HSE06 gives an Au-on-Zr substitution in orthorhombic HZO (Cmmm) a full width at half maximum of the emission band at 300 K for hole capture at charge -2 of 0.76 eV.